Simulation summary

* disilicon dinitride oxide (Si2N2O) (space group No. 36), silicon-site aluminum next to silicon-site aluminum, charge 0, spin 1, about C1 symmetry, nucleus: Si with 1 O at 1.61 Å and 3 N at 1.67 to 1.77 Å, 3.38 Å from the atom with the most spin: PBEsol on HSE06 geometries (remark: the isotropic part lacks core polarization) ²⁹Si a_iso 9.62 MHz, anisotropic ²⁹Si hyperfine constant b (A∥ = a + 2b) 0.14 MHz
* short-circuited metal/insulator/metal stack of monoclinic P21/c HfO2(001) with O-terminated IrO2(100) contacts on both sides, 8 cation planes thick, clamped to the polar phase's lattice, twofold axis a along the polar phase's long axis, rutile IrO2 strained to fit the film, abrupt single-domain model: TASK on r²SCAN+rVV10 geometries (remark: not checked against measurements; the electrode is strained by up to 5.1%; an electrode reconstructed) out-of-plane E-field magnitude inside the film 1.7 MV/cm
* gaseous Ir(NH2), name: amidoiridium: binary-encounter-Bethe (BEB) theory on G0W0 levels//ωB97X-D3(BJ) (remark: not checked against measurements) 8 eV total electron ionisation (EI) cross-section 0.0431 Å², 10 eV total electron ionisation (EI) cross-section 0.863 Å², 12 eV total electron ionisation (EI) cross-section 2.10 Å², 15 eV total electron ionisation (EI) cross-section 3.83 Å², 20 eV total electron ionisation (EI) cross-section 6.20 Å², 30 eV total electron ionisation (EI) cross-section 9.01 Å²
* a-Ga-Zn-O (cation ratio Ga:Zn = 5:1), O atom (of a hydroxyl; neighbours Ga at 1.96 Å (which has 4 O), Ga at 2.04 Å (5 O); H at 0.966 Å; 0.97 Å from the defect) at interstitial H (charge -1; as a hydroxyl; nearest metals Ga at 2.5 Å, Zn at 2.5 Å, Ga at 2.6 Å, Ga at 2.7 Å and Ga at 2.9 Å): DFT-r2SCAN (remark: not checked against measurements; a learned potential made the glass; metals trap two of the electrons; without the cell's charged background, about 0.2 eV higher per unit of positive charge; with the core hole its sign may differ) initial-state contribution to the O 1s binding energy shift from the average over O atoms in the defect-free film -0.46 eV, initial-state O 1s core-level binding energy shift relative to the same atom in the defect-free structure 0.52 eV